Calculated properties

crystal  symmetry  case  measured  method  result
BiSbTe4  P3m1  -  -  hybrid DFT (HSE06)  calculated minimum direct band gap 0.67 eV
Ni₃InGe₂ (nickel indium germanide)  No. 191  -  -  DFT (r2SCAN)  compression modulus 144 GPa
BaNb₂Te₄ (barium niobium telluride)  No. 57  temperature: 600, bands: hse06, carriers: holes, doping: 19  -  r2SCAN's bands fitted to HSE06's (with spin-orbit coupling)  Eg used (HSE06+SOC) 0.83 eV
Lu₂ZrN₃ (lutetium zirconium nitride)  No. 164  -  -  DFT (r2SCAN)  cell volume per atom 12.8 Å³/atom
WO₃ (tungsten oxide)  No. 167  start: HSE06  WO3 (phase not stated): band gap = 2.8 eV (orthorhombic)  G0W0@HSE06 with spin-orbit coupling  calculated band gap Eg 2.08 eV
CsCuO (cesium copper oxide)  No. 139  -  -  r2SCAN+U  total magnetic moment per atom 0.00 Bohr magnetons per atom
half-Heusler TaCoSn  F-43m  (100) surface, no spin  -  DFT (r2SCAN)  surface energy per unit area 2.51 J/m²
Ca₂V₂O₇ (calcium vanadium oxide)  No. 12  temperature: 300  -  hybrid DFT (HSE06)  lattice thermal conductivity (LTC) along the highest-LTC direction, HSE06-BTE, 300 K 4.40 W/m·K; mean phonon thermal conductivity κph at 300 K for isotopically pure material (Boltzmann transport, HSE06) 3.84 W/m·K; 4ph share of the total scattering rate of heat-carrying phonons at 300 K (HSE06 phonon BTE) 21.2 %; Λ at κ_cum/κL = 0.5 (HSE06 phonon BTE, 300 K) 15.3 nm; κL along a at 300 K (HSE06, BTE) 4.11 W/m·K; κph,b (300 K, HSE06 BTE) 3.35 W/m·K
Zr₈Tc intermetallic  No. 148  -  -  DFT (r2SCAN)  mass density 6.91 g/cm^3; decomposition energy ΔEd (compound minus competing phases) 16 meV atom⁻¹; cohesive energy Ec 5.84 eV/atom; DOS at EF 1.18 per eV per atom
MnIn₂O₄ (manganese indium oxide)  No. 227  (100) slab  -  r2SCAN+U  surface energy per unit area 1.21 J/m²
Li₄LuMgP₃ (lithium lutetium magnesium phosphide)  No. 160  -  -  hybrid DFT (HSE06)  HSE06 Fermi surface complexity factor for electrons 7.1; smallest principal electron effective mass (HSE06) 0.33 m₀; HSE06 electron effective mass along the heaviest direction 2.03 m₀; smallest HSE06-calculated vertical energy difference between the electron band and the next band near the CB edge 1.13 eV; assured HSE06 conduction-band complexity factor 7.1; assured electron DOS mass mde calculated with the HSE06 hybrid functional 1.70 m₀
La₂O₂(CO₃)  No. 63  -  -  DFT (r2SCAN)  cell volume per atom 14.4 Å³/atom